Task: estimate the r²SCAN+rVV10 result for C6H3N3O2S in P2_1/c, no. 14.
Answer: electron density of states mass 8.3 m_e, effective density of conduction states at 300 K 6e+20 per cm³, distance to the next conduction band 0.00 eV, hole mass 6.0 m_e, hole density of states mass 7.3 m_e and effective density of valence states at 300 K 4.9e+20 per cm³

Task: estimate the r²SCAN+rVV10 result for the barium sulfide BaS2 in Immm, no. 71.
Answer: electron density of states mass 1.8 m_e, effective density of conduction states at 300 K 6.1e+19 per cm³, distance to the next conduction band 2.14 eV, hole mass 0.72 m_e, hole density of states mass 1.4 m_e and effective density of valence states at 300 K 4e+19 per cm³

Q: What does r²SCAN+U give for MnPuF6 in Fm-3m?
A: The electron density of states mass is 7.8 m_e, the effective density of conduction states at 300 K is 5.4e+20 per cm³, the distance to the next conduction band of its spin is 0.05 eV, the distance to the conduction bottom of the other spin is 1.92 eV, the hole density of states mass is 38 m_e and the effective density of valence states at 300 K is 6e+21 per cm³.

Q: What does r²SCAN+rVV10 give for the thallium gold plutonium telluride TlAuPuTe3 in Cmcm, no. 63?
A: The electron density of states mass is 12 m_e, the effective density of conduction states at 300 K is 1e+21 per cm³, the distance to the next conduction band of its spin is 0.00 eV, the hole mass is 1.3 m_e, the hole density of states mass is 2.6 m_e and the effective density of valence states at 300 K is 1e+20 per cm³.

Task: estimate the DFT-r2SCAN result for CaCN2 in P2_1/c, no. 14.
Answer: electron density of states mass 4.8 m_e, effective density of conduction states at 300 K 2.6e+20 per cm³, distance to the next conduction band 0.00 eV, hole mass 4.5 m_e, hole density of states mass 7.9 m_e and effective density of valence states at 300 K 5.6e+20 per cm³

Q: What does DFT-r2SCAN give for the magnesium tin nitride Mg4SnN4 in P-1, no. 2?
A: The electron density of states mass is 0.19 m_e, the effective density of conduction states at 300 K is 2e+18 per cm³, the distance to the next conduction band is 1.83 eV, the hole mass is 1.1 m_e, the hole density of states mass is 1.8 m_e and the effective density of valence states at 300 K is 6.1e+19 per cm³.

Task: estimate the DFT-r2SCAN result for the cesium neptunium tantalum oxide Cs2NpTa3O12 in R-3m, no. 166.
Answer: electron density of states mass 38 m_e, effective density of conduction states at 300 K 5.8e+21 per cm³, distance to the next conduction band 0.56 eV, hole mass 2.8 m_e, hole density of states mass 11 m_e and effective density of valence states at 300 K 9.4e+20 per cm³

Task: estimate the r²SCAN+rVV10 result for C13H11BrF3NO4 in P-1, no. 2.
Answer: electron density of states mass 6.6 m_e, effective density of conduction states at 300 K 4.3e+20 per cm³, distance to the next conduction band 0.03 eV, hole mass 6.2 m_e, hole density of states mass 6.7 m_e and effective density of valence states at 300 K 4.4e+20 per cm³

Q: What does DFT-r2SCAN give for Na2S2O7 in P-1, no. 2?
A: The electron density of states mass is 0.58 m_e, the effective density of conduction states at 300 K is 1.1e+19 per cm³, the distance to the next conduction band is 1.20 eV, the hole mass is 9.9 m_e, the hole density of states mass is 7.7 m_e and the effective density of valence states at 300 K is 5.4e+20 per cm³.

Q: What does r²SCAN+U give for the potassium uranium chloride K2UCl6 in P-1, no. 2?
A: The electron density of states mass is 11 m_e, the effective density of conduction states at 300 K is 9.8e+20 per cm³, the distance to the next conduction band of its spin is 0.03 eV, the distance to the conduction bottom of the other spin is 0.92 eV, the hole density of states mass is 14 m_e and the effective density of valence states at 300 K is 1.3e+21 per cm³.

Q: What does DFT-r2SCAN give for the rubidium potassium manganese hydride RbK2MnH6 in Fm-3m, no. 225?
A: The electron density of states mass is 2.1 m_e, the effective density of conduction states at 300 K is 7.8e+19 per cm³, the distance to the next conduction band of its spin is 0.00 eV, the hole mass is 9.4 m_e, the hole density of states mass is 9.3 m_e and the effective density of valence states at 300 K is 7.2e+20 per cm³.

Q: What does DFT-r2SCAN give for the calcium scandium sulfide CaSc2S4 in Cmcm, no. 63?
A: The electron density of states mass is 0.78 m_e, the effective density of conduction states at 300 K is 1.7e+19 per cm³, the distance to the next conduction band is 0.07 eV, the hole mass is 0.82 m_e, the hole density of states mass is 0.97 m_e and the effective density of valence states at 300 K is 2.4e+19 per cm³.